diamond (carbon), fluorine interstitial (F_i), charge 0, 1 unpaired e⁻, defect conc. 1E20/cm³ | HSE06 (partly with r2SCAN force constants) + T-matrix and Boltzmann transport (remark: the same calculation in r2SCAN missed its lab check; leaves out scattering by the defect's spin or reorientation; from a small supercell, whose images affect the defect strongly; rough, as an atom is too loosely held to be harmonic) | average rate of phonon scattering by defects at 4 THz from bond-stiffness changes alone: 0.70 ns⁻¹ | average rate of phonon scattering by defects at 6 THz from bond-stiffness changes alone: 7.2 ns⁻¹ | average rate of phonon scattering by defects at 8 THz from bond-stiffness changes alone: 130 ns⁻¹ | average rate of phonon scattering by defects at 12 THz from bond-stiffness changes alone: 92 ns⁻¹ | average rate of phonon scattering by defects at 16 THz from bond-stiffness changes alone: 100 ns⁻¹ | average rate of phonon scattering by defects at 24 THz from bond-stiffness changes alone: 95 ns⁻¹
4H-silicon carbide, germanium incorporated on the carbon sublattice (Ge_C), polytype: 4H, site: C (hexagonal), charge: +1, unpaired electrons: 1, defect conc.: 1E20/cm³, free-carrier scattering: not included | r2SCAN + T-matrix and Boltzmann transport (remark: this method missed its lab check on dopants that give free carriers; the defect's scattering is probably a little low; leaves out scattering by the defect's spin or reorientation; rough, as its electronic state depends on the k-points) | average rate of phonon scattering by defects at 2 THz from bond-stiffness changes alone: 0.67 ns⁻¹ | average rate of phonon scattering by defects at 3 THz from bond-stiffness changes alone: 3.6 ns⁻¹ | average rate of phonon scattering by defects at 4 THz from bond-stiffness changes alone: 13 ns⁻¹ | average rate of phonon scattering by defects at 6 THz from bond-stiffness changes alone: 88 ns⁻¹ | average rate of phonon scattering by defects at 8 THz from bond-stiffness changes alone: 210 ns⁻¹ | average rate of phonon scattering by defects at 12 THz from bond-stiffness changes alone: 98 ns⁻¹
bixbyite indium oxide, phosphorus incorporated on the oxygen sublattice (P_O), q = +5, P relaxed off-site to a vacancy–interstitial-like geometry, no electron–phonon scattering, defect density 1e20 cm⁻³ | HSE06 (partly with r2SCAN force constants) + T-matrix and Boltzmann transport (remark: the same calculation in r2SCAN missed its lab check on dopants that give free carriers; the defect's scattering is probably a little low; rough, as an atom is too loosely held to be harmonic) | average rate of phonon scattering by defects at 0.5 THz from bond-stiffness changes alone: 2.5 ns⁻¹ | average rate of phonon scattering by defects at 1 THz from bond-stiffness changes alone: 190 ns⁻¹ | average rate of phonon scattering by defects at 1.5 THz from bond-stiffness changes alone: 250 ns⁻¹ | average rate of phonon scattering by defects at 2 THz from bond-stiffness changes alone: 160 ns⁻¹ | average rate of phonon scattering by defects at 3 THz from bond-stiffness changes alone: 210 ns⁻¹ | average rate of phonon scattering by defects at 4 THz from bond-stiffness changes alone: 180 ns⁻¹
germanium, arsenic at a substitutional site (As_Ge), q = +1, n_def = 1 × 10²⁰ cm⁻³, no scattering by free carriers | HSE06 (partly with r2SCAN force constants) + T-matrix and Boltzmann transport (remark: the same calculation in r2SCAN missed its lab check on dopants that give free carriers) | average rate of phonon scattering by defects at 0.5 THz from bond-stiffness changes alone: 0.00054 ns⁻¹ | average rate of phonon scattering by defects at 1 THz from bond-stiffness changes alone: 0.012 ns⁻¹ | average rate of phonon scattering by defects at 1.5 THz from bond-stiffness changes alone: 0.098 ns⁻¹ | average rate of phonon scattering by defects at 2 THz from bond-stiffness changes alone: 1.6 ns⁻¹ | average rate of phonon scattering by defects at 3 THz from bond-stiffness changes alone: 3.5 ns⁻¹ | average rate of phonon scattering by defects at 4 THz from bond-stiffness changes alone: 0.98 ns⁻¹
zinc oxide, tantalum incorporated on the zinc sublattice (Ta_Zn), q = +3, n_def = 1 × 10²⁰ cm⁻³, no scattering by free carriers | PBEsol (partly with r2SCAN force constants) + T-matrix and Boltzmann transport (remark: the same calculation in r2SCAN missed its lab check on dopants that give free carriers; the defect's scattering is probably a little low; the longest shear waves are probably too slow) | average rate of phonon scattering by defects at 0.5 THz from bond-stiffness changes alone: 0.91 ns⁻¹ | average rate of phonon scattering by defects at 1 THz from bond-stiffness changes alone: 12 ns⁻¹
silicon, scandium at a substitutional site (Sc_Si), 1E20 defects/cm3 of charge +1, Sc relaxes away from the ideal site, phonon scattering by carriers not included | HSE06 (partly with r2SCAN force constants) + T-matrix and Boltzmann transport (remark: the same calculation in r2SCAN missed its lab check on dopants that give free carriers; rough, as its electronic state depends on the k-points; rough, as it relaxed to another structure than r2SCAN's; that move may be an artifact of one k-point; rough, as its distortion may be an artifact of one k-point) | average rate of phonon scattering by defects at 1 THz from bond-stiffness changes alone: 0.88 ns⁻¹ | average rate of phonon scattering by defects at 1.5 THz from bond-stiffness changes alone: 6.1 ns⁻¹ | average rate of phonon scattering by defects at 2 THz from bond-stiffness changes alone: 69 ns⁻¹ | average rate of phonon scattering by defects at 3 THz from bond-stiffness changes alone: 210 ns⁻¹ | average rate of phonon scattering by defects at 4 THz from bond-stiffness changes alone: 230 ns⁻¹ | average rate of phonon scattering by defects at 6 THz from bond-stiffness changes alone: 170 ns⁻¹
monoclinic gallium oxide, arsenic incorporated on the oxygen sublattice (As_O), threefold-coordinated O site with two tetrahedral Ga neighbors, -1 charge state, As displaced off-site, free-carrier scattering neglected, defect concentration 1×10²⁰ cm⁻³ | r2SCAN + T-matrix and Boltzmann transport (remark: this method missed its lab check on dopants that give free carriers; the defect's scattering is probably a little low) | average rate of phonon scattering by defects at 1.5 THz from bond-stiffness changes alone: 8.2 ns⁻¹ | average rate of phonon scattering by defects at 2 THz from bond-stiffness changes alone: 55 ns⁻¹ | average rate of phonon scattering by defects at 3 THz from bond-stiffness changes alone: 120 ns⁻¹ | average rate of phonon scattering by defects at 4 THz from bond-stiffness changes alone: 110 ns⁻¹ | average rate of phonon scattering by defects at 6 THz from bond-stiffness changes alone: 110 ns⁻¹
zinc-blende GeSi, lanthanum incorporated on the germanium sublattice (La_Ge), ordered model, q = -1, La relaxed off-site, interstitial–vacancy-like geometry, without phonon–carrier scattering, n_def = 1×10²⁰ cm⁻³ | PBEsol (partly with r2SCAN force constants) + T-matrix and Boltzmann transport (remark: the same calculation in r2SCAN missed its lab check on dopants that give free carriers; from a small supercell, whose images affect the defect strongly; the real, disordered material conducts heat much less well; rough, as an atom is too loosely held to be harmonic) | average rate of phonon scattering by defects at 0.5 THz from bond-stiffness changes alone: 0.27 ns⁻¹ | average rate of phonon scattering by defects at 1 THz from bond-stiffness changes alone: 86 ns⁻¹ | average rate of phonon scattering by defects at 1.5 THz from bond-stiffness changes alone: 120 ns⁻¹ | average rate of phonon scattering by defects at 2 THz from bond-stiffness changes alone: 170 ns⁻¹ | average rate of phonon scattering by defects at 3 THz from bond-stiffness changes alone: 130 ns⁻¹ | average rate of phonon scattering by defects at 4 THz from bond-stiffness changes alone: 140 ns⁻¹
MgO (Fm-3m), Se on O's site, neutral, 1e20 defects/cm³ | HSE06 (partly with r2SCAN force constants) + T-matrix and Boltzmann transport (remark: the same calculation in r2SCAN missed its lab check) | average rate of phonon scattering by defects at 2 THz from bond-stiffness changes alone: 0.23 ns⁻¹ | average rate of phonon scattering by defects at 3 THz from bond-stiffness changes alone: 1.6 ns⁻¹ | average rate of phonon scattering by defects at 4 THz from bond-stiffness changes alone: 7.7 ns⁻¹ | average rate of phonon scattering by defects at 6 THz from bond-stiffness changes alone: 200 ns⁻¹ | average rate of phonon scattering by defects at 8 THz from bond-stiffness changes alone: 200 ns⁻¹ | average rate of phonon scattering by defects at 12 THz from bond-stiffness changes alone: 240 ns⁻¹
cubic BAs, Cu dopant on a B site, charge -2, no free-carrier scattering, 1e20 defects/cm³ | HSE06 (partly with r2SCAN force constants) + T-matrix and Boltzmann transport (remark: the same calculation in r2SCAN missed its lab check on dopants that give free carriers) | average rate of phonon scattering by defects at 1.5 THz from bond-stiffness changes alone: 0.22 ns⁻¹ | average rate of phonon scattering by defects at 2 THz from bond-stiffness changes alone: 0.75 ns⁻¹ | average rate of phonon scattering by defects at 3 THz from bond-stiffness changes alone: 5.9 ns⁻¹ | average rate of phonon scattering by defects at 4 THz from bond-stiffness changes alone: 75 ns⁻¹ | average rate of phonon scattering by defects at 6 THz from bond-stiffness changes alone: 64 ns⁻¹ | average rate of phonon scattering by defects at 8 THz from bond-stiffness changes alone: 35 ns⁻¹
c-boron nitride, arsenic interstitial (As_i), q = -1, n_def = 1 × 10²⁰ cm⁻³, no scattering by free carriers | r2SCAN + T-matrix and Boltzmann transport (remark: this method missed its lab check on dopants that give free carriers; the defect's scattering is probably a little low) | average rate of phonon scattering by defects at 3 THz from bond-stiffness changes alone: 0.19 ns⁻¹ | average rate of phonon scattering by defects at 4 THz from bond-stiffness changes alone: 0.67 ns⁻¹ | average rate of phonon scattering by defects at 6 THz from bond-stiffness changes alone: 5.1 ns⁻¹ | average rate of phonon scattering by defects at 8 THz from bond-stiffness changes alone: 55 ns⁻¹ | average rate of phonon scattering by defects at 12 THz from bond-stiffness changes alone: 150 ns⁻¹ | average rate of phonon scattering by defects at 16 THz from bond-stiffness changes alone: 160 ns⁻¹
zinc-blende AlAs (F-43m), C on As's site, charge -1, no free-carrier scattering, 1e20 defects/cm³ | PBEsol (partly with r2SCAN force constants) + T-matrix and Boltzmann transport (remark: the same calculation in r2SCAN missed its lab check on dopants that give free carriers; the defect's scattering is probably a little low) | average rate of phonon scattering by defects at 0.5 THz from bond-stiffness changes alone: 0.0049 ns⁻¹ | average rate of phonon scattering by defects at 1 THz from bond-stiffness changes alone: 0.13 ns⁻¹ | average rate of phonon scattering by defects at 1.5 THz from bond-stiffness changes alone: 1.2 ns⁻¹ | average rate of phonon scattering by defects at 2 THz from bond-stiffness changes alone: 7.6 ns⁻¹ | average rate of phonon scattering by defects at 3 THz from bond-stiffness changes alone: 88 ns⁻¹ | average rate of phonon scattering by defects at 4 THz from bond-stiffness changes alone: 120 ns⁻¹
alpha-alumina (R-3c), hydrogen interstitial (H_i), q = -1, n_def = 1 × 10²⁰ cm⁻³, no scattering by free carriers | PBEsol (partly with r2SCAN force constants) + T-matrix and Boltzmann transport (remark: the same calculation in r2SCAN missed its lab check on dopants that give free carriers; the defect's scattering is probably a little low) | average rate of phonon scattering by defects at 2 THz from bond-stiffness changes alone: 0.69 ns⁻¹ | average rate of phonon scattering by defects at 3 THz from bond-stiffness changes alone: 3.6 ns⁻¹ | average rate of phonon scattering by defects at 4 THz from bond-stiffness changes alone: 12 ns⁻¹ | average rate of phonon scattering by defects at 6 THz from bond-stiffness changes alone: 95 ns⁻¹ | average rate of phonon scattering by defects at 8 THz from bond-stiffness changes alone: 120 ns⁻¹ | average rate of phonon scattering by defects at 12 THz from bond-stiffness changes alone: 140 ns⁻¹
gallium arsenide, bismuth incorporated on the arsenic sublattice (Bi_As), 1 × 10²⁰ neutral defects per cubic centimeter | PBEsol (partly with r2SCAN force constants) + T-matrix and Boltzmann transport (remark: the same calculation in r2SCAN missed its lab check) | average rate of phonon scattering by defects at 0.5 THz from bond-stiffness changes alone: 0.0064 ns⁻¹ | average rate of phonon scattering by defects at 1 THz from bond-stiffness changes alone: 0.15 ns⁻¹ | average rate of phonon scattering by defects at 1.5 THz from bond-stiffness changes alone: 2.9 ns⁻¹ | average rate of phonon scattering by defects at 2 THz from bond-stiffness changes alone: 43 ns⁻¹ | average rate of phonon scattering by defects at 3 THz from bond-stiffness changes alone: 27 ns⁻¹ | average rate of phonon scattering by defects at 4 THz from bond-stiffness changes alone: 0.76 ns⁻¹
indium phosphide, hydrogen interstitial (H_i), q = +1, n_def = 1 × 10²⁰ cm⁻³, no scattering by free carriers | r2SCAN + T-matrix and Boltzmann transport (remark: this method missed its lab check on dopants that give free carriers; the defect's scattering is probably a little low; rough, as an atom is too loosely held to be harmonic) | average rate of phonon scattering by defects at 0.5 THz from bond-stiffness changes alone: 0.23 ns⁻¹ | average rate of phonon scattering by defects at 1 THz from bond-stiffness changes alone: 13 ns⁻¹ | average rate of phonon scattering by defects at 1.5 THz from bond-stiffness changes alone: 80 ns⁻¹ | average rate of phonon scattering by defects at 2 THz from bond-stiffness changes alone: 44 ns⁻¹ | average rate of phonon scattering by defects at 3 THz from bond-stiffness changes alone: 36 ns⁻¹
aluminum nitride, calcium incorporated on the aluminum sublattice (Ca_Al), q = -1, n_def = 1 × 10²⁰ cm⁻³, no scattering by free carriers | HSE06 (partly with r2SCAN force constants) + T-matrix and Boltzmann transport (remark: the same calculation in r2SCAN missed its lab check on dopants that give free carriers; the defect's scattering is probably a little low) | average rate of phonon scattering by defects at 2 THz from bond-stiffness changes alone: 0.72 ns⁻¹ | average rate of phonon scattering by defects at 3 THz from bond-stiffness changes alone: 4.8 ns⁻¹ | average rate of phonon scattering by defects at 4 THz from bond-stiffness changes alone: 29 ns⁻¹ | average rate of phonon scattering by defects at 6 THz from bond-stiffness changes alone: 200 ns⁻¹ | average rate of phonon scattering by defects at 8 THz from bond-stiffness changes alone: 89 ns⁻¹ | average rate of phonon scattering by defects at 12 THz from bond-stiffness changes alone: 39 ns⁻¹
ZnInGaO4 (R3m), Ta on Zn's site, ordered model, charge +3, no free-carrier scattering, 1e20 defects/cm³ | r2SCAN + T-matrix and Boltzmann transport (remark: this method missed its lab check on dopants that give free carriers; the defect's scattering is probably a little low; the real, disordered material conducts heat much less well) | average rate of phonon scattering by defects at 0.5 THz from bond-stiffness changes alone: 0.094 ns⁻¹ | average rate of phonon scattering by defects at 1 THz from bond-stiffness changes alone: 1.8 ns⁻¹ | average rate of phonon scattering by defects at 1.5 THz from bond-stiffness changes alone: 16 ns⁻¹ | average rate of phonon scattering by defects at 2 THz from bond-stiffness changes alone: 190 ns⁻¹ | average rate of phonon scattering by defects at 3 THz from bond-stiffness changes alone: 69 ns⁻¹ | average rate of phonon scattering by defects at 4 THz from bond-stiffness changes alone: 88 ns⁻¹
indium nitride, arsenic incorporated on the indium sublattice (As_In), q = +2, n_def = 1 × 10²⁰ cm⁻³, no scattering by free carriers | HSE06 (partly with r2SCAN force constants) + T-matrix and Boltzmann transport (remark: the same calculation in r2SCAN missed its lab check on dopants that give free carriers; the defect's scattering is probably a little low) | average rate of phonon scattering by defects at 0.5 THz from bond-stiffness changes alone: 0.0066 ns⁻¹ | average rate of phonon scattering by defects at 1 THz from bond-stiffness changes alone: 0.12 ns⁻¹ | average rate of phonon scattering by defects at 1.5 THz from bond-stiffness changes alone: 0.71 ns⁻¹ | average rate of phonon scattering by defects at 2 THz from bond-stiffness changes alone: 3.0 ns⁻¹ | average rate of phonon scattering by defects at 3 THz from bond-stiffness changes alone: 38 ns⁻¹ | average rate of phonon scattering by defects at 4 THz from bond-stiffness changes alone: 54 ns⁻¹